DFT (r2SCAN) gives molybdenum-aluminum amorphous alloy (72 at.% Mo and 28 at.% Al) (remark: a learned potential made the glass; some cells are partly ordered; this method failed its lab check) a total thermal conductivity κ<sub>tot</sub> at T = 300 K of 5.68 W/(m·K), a charge-carrier thermal conductivity at 300 K of 5.01 W/(m·K) and a κ<sub>lat</sub> at T = 300 K of 0.67 W/(m·K).